Calculated properties

Q: What does r2SCAN meta-GGA give for the (100) surface of Sn3Se2Te (space group Immm) (8.7 Å film)?
A: The ionization potential is 4.5 eV.

Task: estimate the DFT-LDA result for the (10-10) NiAs-type MgTe surface (14.5 Å film).
Answer: ionization potential 6.1 eV